Calculated properties

Within GGA-PBEsol, CsLiS (R-3m, #166) is found to have a compression modulus of 6 GPa. GaAl2As3 (C222) was studied in GGA-PBEsol (remark: doubtful), where its static relative permittivity equals 13. Within GGA-PBEsol, Sc2Hf2O7 (C2/m, #12) is found to have a volume of 14 Å³ per atom. Within GGA-PBEsol, NbCu2 (I4/mmm, #139) is found to have a lowest ω_opt(Γ) (< 0 if imaginary) of 157.7 cm-1, a ρ_ph(300 K) in the ab plane of 14.02 μΩ-cm, a phonon-limited resistivity along the c axis at room temperature of 20.22 μΩ-cm, a λ_ep of 0.789 and a mean free path l_e of conduction electrons at room temperature of 4.375 nm. Mn2RuC6N6 (P-31m, #162) was studied in r²SCAN (remark: not the ground state), where its maximum local spin moment equals 4.408 Bohr magnetons. Within PET-OMat-S (machine-learned potential), La4Ti3O12 (R-3, #148) (-1.2% biaxial strain in the (11-20) plane) is found to have a strain energy of 3.046 meV per atom and a mean in-plane stress (negative in compression) of -3.321 GPa. Within HSE, Y2BiO2 (I4/mmm, #139) (+4.5% uniaxial strain along [100]) is found to have a calculated band gap of 0.0 eV. As measured, unstrained Y2BiO2 (I4/mmm) has a band gap of 0 eV (a metal, no gap). Within SevenNet-0 (machine-learned potential), HgMg4Se2Te3 (R3m, #160) is found to have a lowest ω_opt(Γ) (< 0 if imaginary) of 23.33 cm-1. Mg2Zn2Se3Te (R3m, #160) was studied in PET-OMAD-S (machine-learned potential), where its lowest ω_opt(Γ) (< 0 if imaginary) equals 31.54 cm-1. B11 TiAu (P4/nmm) (+3.38% shear strain between [110] and [001]) was studied in DFT-LDA, where its density of electronic states g(E) within roughly 0.2 eV on either side of the Fermi level equals 0.513 states/eV per atom, its avg. Fermi velocity v_F equals 4.185 10⁵ m/s, its strain energy equals 6.044 meV per atom and its tangential stress equals 3.538 GPa. rhombohedral EuOF was studied in r²SCAN, where its magnetic moment equals 2.0 μ_B/atom. Within AM05, ordered Mo0.5W1.5Ta (P2/m, #10) is found to have a density of electronic states g(E) within roughly 0.2 eV on either side of the Fermi level of 0.476 states/eV per atom. Within HSE, La4Sc2O9 (P-3m1, #164) (on the lattice of La4Y2O9) is found to have a calculated minimum direct band gap of 4.599 eV. Rh4Ni (I4/m, #87) (at 10 GPa) was studied in SG4, where its density of electronic states g(E) within roughly 0.2 eV on either side of the Fermi level equals 1.409 states/eV per atom. Ir4P4Te3S (R3, #146) (-1.5% biaxial strain in the (0001) plane) was studied in GGA-PBEsol, where its volume equals 17 Å³ per atom. Within r²SCAN, Ag4TiTe4 (I-42m) is found to have an orientationally averaged effective hole mass (harmonic average) of 0.798 mₑ.